{"compound": "interstitially incorporated O close to where the SiO₂ film meets the 4H-SiC(1-100) substrate", "system": "host a-SiO₂, depth from interface 2: 0.1 Å, bonded neighbors: 3 Si at q = +2, 2 Si at q = -2", "method": "r2SCAN", "remark": "one site in one model; its rebonding leaves an atom further out short of a bond; its depth differs with its charge; the same calculation in HSE06 missed its lab check", "U_eff (q = -1) [eV]": -0.32}